First-principles data

Compound	Symmetry	Case	lab value	Theory	Result
Ti3W3C5	Cm, monoclinic	substitutional vanadium on the Ti site (site 1 of 2), substitution level 1/9	-	DFT (PBEsol)	cell length a 5.254 angstrom; unit-cell edge length b 9.067 angstrom; c lattice constant 5.269 angstrom; mean dopant-site bond length (CN = 5) 2.074 angstrom; volume change per atom -0.615 %
TaTi2C2Si	P-6m2	W substituting for Ti (6-fold site), 25% W	-	r2SCAN meta-GGA	cell length a 3.088 angstrom; c lattice constant 17.82 angstrom; mean dopant-site bond length (CN = 6) 2.195 angstrom; volume change per atom -0.117 %
AgSnSe2 (silver tin diselenide)	R-3m, rhombohedral	-	-	r2SCAN meta-GGA	cell length a 4.028 angstrom; c lattice constant 19.70 angstrom
RbCl (rubidium chloride)	Cmmm, orthorhombic	substitutional Ba on the Rb site, biaxial ε_∥ = -1.2% on (110), 25% Ba	-	DFT (PBEsol)	cell length a 5.432 angstrom; unit-cell edge length b 5.477 angstrom; c lattice constant 3.841 angstrom; mean dopant-site bond length (CN = 8) 3.336 angstrom; volume change per atom -0.876 %
Sn2GeSi3N8	Pm, monoclinic	-	-	DFT (PBEsol)	cell length a 7.921 angstrom; unit-cell edge length b 3.099 angstrom; c lattice constant 7.982 angstrom; ρ 4.825 g/cc; mean nearest-neighbor separation 1.801 angstrom; ∠(a, c) of the conventional cell 117.2 deg
anti-rutile dititanium nitride	-	-	a = 4.945, c = 3.034 Å (rutile), density 4.91 g/cm³ (X-ray density)	DFT (PBE)	cell length a 4.954 angstrom; c lattice constant 3.035 angstrom; ρ 4.892 g/cc; mean nearest-neighbor separation 2.080 angstrom; shortest interatomic contact 2.080 angstrom
Sb4S3Se3	Pm	-	-	r²SCAN+D3(BJ)	cell length a 11.33 angstrom; unit-cell edge length b 3.912 angstrom; c lattice constant 11.77 angstrom
Fe2CoMn	P4/mmm, tetragonal	-	-	DFT (PBEsol)	cell length a 2.768 angstrom; c lattice constant 5.651 angstrom; ρ 8.653 g/cc; mean nearest-neighbor separation 2.411 angstrom; shortest interatomic contact 2.409 angstrom
CuPt-ordered Ga2PAs	R3m	Sb substituting for As, 1 in 7	-	DFT (PBEsol)	cell length a 3.944 angstrom; c lattice constant 19.35 angstrom; mean dopant-site bond length (CN = 4) 2.570 angstrom; volume change per atom 1.802 %
K5Cl3Br2	C2/m, monoclinic	-	-	DFT (PBE)	cell length a 15.29 angstrom; unit-cell edge length b 4.599 angstrom; c lattice constant 11.28 angstrom; ∠(a, c) of the conventional cell 119.5 deg
BiSb3Se2Te4	Cm	-	-	PBE+D3(BJ)	cell length a 19.71 angstrom; unit-cell edge length b 4.207 angstrom; c lattice constant 7.297 angstrom; ρ 6.871 g/cc; mean nearest-neighbor separation 2.983 angstrom; ∠(a, c) of the conventional cell 97.00 deg
SnGeO4	-	(100) slab, thickness ≈ 10 Å, indexed as {110} in the underlying tetragonal cell	-	DFT (PBEsol)	cell length a 3.060 angstrom; unit-cell edge length b 6.562 angstrom; mean nearest-neighbor separation 1.913 angstrom; geometric thickness (center to center of the outermost atoms) 9.148 angstrom